First-principles data

compound; symmetry; case; functional; remark; result
HfO2; Pca21; La on Hf's site next to Ta on Hf's site, charge -1, spin 1/2, about C1 symmetry; DD-PBE0 on HSE06 geometries; the electron may be partly the host's own; "net unpaired spin on all hafnium atoms combined 0.06 electrons; net unpaired spin on all lanthanum atoms combined 0.01 electrons; net unpaired spin on all oxygen atoms combined 0.26 electrons; net unpaired spin on all tantalum atoms combined 0.66 electrons"
HfZrO4; Pc; N on O's site next to N on O's site, polar orthorhombic phase, Hf and Zr in alternate (001) planes, charge +1, spin 1/2, on the O site with 1 Hf and 2 Zr at a mean 2.11 Å and the O site with 1 Hf and 2 Zr at a mean 2.11 Å, about C1 symmetry; PBEsol on HSE06 geometries; -; "net unpaired spin on all hafnium atoms combined 0.05 electrons; net unpaired spin on all nitrogen atoms combined 0.79 electrons; net unpaired spin on all oxygen atoms combined 0.11 electrons; net unpaired spin on all zirconium atoms combined 0.06 electrons"